compound & symmetry & case & theory & remark & highest optical phonon frequency at Γ [cm-1] \\
\hline
rhombohedral Cd3 S3 Te1 Zn1 & R3m & - & PET-OMAD-S (machine-learned potential) & without LO-TO splitting & 275 \\
trigonal Be1 Cd2 S1 Se2 & P3m1 & - & PBEsol & without LO-TO splitting & 352 \\
monoclinic Br2 Cl4 Cs2 Hf1 & C2/m & - & vdW-DF2 & without LO-TO splitting & 290 \\
monoclinic Mo2 S4 Te2 W1 & Cm & uniaxial strain ∥ [010]: -1% & PET-OMat-S+D3(BJ) (machine-learned potential) & without LO-TO splitting & 433 \\